DFT (r2SCAN) run on Sr3Al2ZrO9 (P-3m1) finished: reflectivity at 450 nm = 5 %, reflectivity at 550 nm = 3 %, reflectivity at 633 nm = 2 %, reflectivity at 650 nm = 2 %
DFT (r2SCAN) run on NaLaNb4O12 (I4/mmm, No. 139) finished: average Bader charge of Na = 0.91 e, average Bader charge of La = 2.21 e, average Bader charge of Nb = 2.93 e, average Bader charge of O = -1.24 e
r2SCAN+rVV10 shifted to the HSE06 gap run on CsNaPtSb2 (Cmcm, No. 63) finished: refractive index n_a at 589 nm = 3.34, refractive index at 589 nm for light polarized along b = 3.63, refractive index n_c at 589 nm = 3.80
DFT (r2SCAN) run on Mg2Rh5SnB2 (P4/mbm, No. 127) finished: ε″ (interband, 3 eV) = 12, ε″ (interband, 5 eV) = 7.1
r2SCAN+U+rVV10 shifted to the HSE06 gap run on CrHBr4 (C2/c, No. 15) finished: refractive index at 589 nm for light polarized along b = 2.02, refractive index n for 589 nm light polarised at 33° to the c axis = 2.07, refractive index for 589 nm light polarised at an angle of 37° to the a-axis = 2.21
DFT (r2SCAN) run on Mg2ZnAl (Amm2, No. 38) finished: E_f = 0.0 eV/atom
DFT (r2SCAN) run on Sc4SiAsTe2 (P2/m, No. 10) (remark: metallic, and in good metals electrons carry most of the heat) finished: bulk-to-shear modulus ratio = 1.52, longitudinal sound velocity = 5.41 km s⁻¹, transverse sound velocity = 3.20 km s⁻¹, v_m = 3.55 km s⁻¹, θ_D = 371 K, minimum lattice contribution to the thermal conductivity = 0.81 W m-1 K-1
DFT (r2SCAN) run on NbPtGe (P-62m, No. 189) finished: avg. Bader vol. (Nb) = 14.4 Å3, avg. Bader vol. (Pt) = 19.5 Å3, avg. Bader vol. (Ge) = 14.4 Å3
r2SCAN+U run on Mg2MnWO6 (R3, No. 146) finished: shear modulus μ = 68.6 GPa, elastic modulus = 178 GPa, transverse contraction ratio = 0.30, mass density = 5.86 g/cm³, bulk modulus under hydrostatic loading = 147 GPa, Ranganathan–Ostoja-Starzewski anisotropy index = 0.49
r2SCAN+rVV10 run on Sm2(C4O4)3·4H2O (P2_1/c, No. 14) finished: density of states effective mass of holes = 11 m₀, valence-band effective DOS at 300 K = 8.7e+20 cm^-3, energy offset between the first and second valence bands = 0.00 eV
r2SCAN+rVV10 run on TbYNBr3 (C2/m, No. 12) finished: m*_e (∥ layers) = 1.3 m₀, n-type DOS effective mass = 1.5 m₀, CB effective density of states at 300 K = 4.4e+19 cm^-3, energy separation between the two lowest conduction bands = 1.31 eV, valence-band hole effective mass = 2.7 m₀, effective mass of holes within the layers = 1.8 m₀
DFT (r2SCAN) run on TaRh2Cu (Fm-3m) finished: bulk modulus B_0 = 249 GPa
DFT (r2SCAN) run on MgCr2SnSe6 (R3, No. 146) finished: electron effective mass m* = 0.72 m₀
r2SCAN+rVV10 run on Ba3Bi2Sb4 (C2/m, No. 12) finished: perceptual lightness L* = 72, CIELAB a* = 2, b* (CIELAB color) = -3, C* (CIELAB color) = 3
r2SCAN+rVV10 shifted to the HSE06 gap run on C12H14Cl2O4 (C2/c) finished: static index of refraction (electronic only) = 1.74, electronic contribution to the dielectric constant = 3.04, refractive index at 589 nm = 1.83, birefringence in the long-wavelength limit = 0.450, Δn at 589 nm = 0.604, direct-transition absorption onset at α = 1 × 10⁴ cm⁻¹ = 2.96 eV
DFT (r2SCAN) run on MgVZn6 (P4/mmm) finished: d_NN(Mg–Zn) = 2.71 Å, d_NN(V–Zn) = 2.71 Å, Zn–Zn nearest-neighbor distance = 2.71 Å
DFT (r2SCAN) run on Ca2EuSbO6 (Pc, No. 7) finished: Eu-site μ_spin magnitude (incl. SOC) = 5.93 Bohr magnetons, total spin magnetic moment with spin-orbit coupling = 5.98 μB per formula unit
hybrid DFT (HSE06) run on Na3Ac2PuSe6 (C2/m, No. 12) finished: calculated direct band gap = 2.88 eV
DFT (r2SCAN) run on TiRhZn2 (F-43m, No. 216) finished: ε″ (interband, 0.5 eV) = 16, ε″ (interband, 0.75 eV) = 3.6, ε″ (interband, 1 eV) = 16, ε″ (interband, 1.25 eV) = 34, ε″ (interband, 1.5 eV) = 28, ε″ (interband, 2 eV) = 25
DFT (r2SCAN) run on Ag5Zn (P-62m) finished: average Bader charge of Ag = -0.06 e, average Bader charge of Zn = 0.32 e
DFT (r2SCAN) run on Pb2UO2(TeO3)3 (P21/c) finished: Pb 6s electron count per atom (filled states) = 1.9, Pb 6s-band center vs. VBM (occupied states) = -5.23 eV, Pb 6p electron count per atom (filled states) = 0.9, Pb 6p-band center vs. VBM (occupied states) = -2.99 eV, U 6d electron count per atom (filled states) = 1.7, U 6d-band center vs. VBM (occupied states) = -3.81 eV
DFT (r2SCAN) run on CaLaPtAu (Amm2, No. 38) finished: electric field gradient (EFG) V_zz at calcium nuclei = 0.63 ×10²¹ V/m², electric field gradient asymmetry η at the calcium nucleus = 0.82, unsigned quadrupole coupling constant (QCC) of Ca = 0.622 MHz, highest-frequency Ca NQR line = 0.124 MHz, electric field gradient (EFG) V_zz at lanthanum nuclei = 2.61 ×10²¹ V/m², electric field gradient asymmetry η at the lanthanum nucleus = 0.98
DFT (r2SCAN) run on CaPdAgGe2 (I-4m2, No. 119) finished: shear modulus μ = 31.4 GPa, elastic modulus = 84.0 GPa, transverse contraction ratio = 0.34, mass density = 6.81 g/cm³, bulk modulus under hydrostatic loading = 86.3 GPa, Ranganathan–Ostoja-Starzewski anisotropy index = 0.34
DFT (r2SCAN) run on V5W5Mo2 (C2/m) finished: electric field gradient (EFG) V_zz at molybdenum nuclei = 0.74 ×10²¹ V/m², electric field gradient asymmetry η at the molybdenum nucleus = 0.22, unsigned quadrupole coupling constant (QCC) of Mo = 0.392 MHz, highest-frequency Mo NQR line = 0.116 MHz